DFT results

r2SCAN run on ZnAlCrS4 [P3m1] (remark: the magnetic order is undecided) finished: largest atomic moment = 2.85 μB, magnetisation = 0.26 T, lead of parallel spins over the best other order = 0.0 meV per magnetic atom
r2SCAN run on Mg2Ni3Ge [R-3m] finished: volume = 13.4 Å³ per atom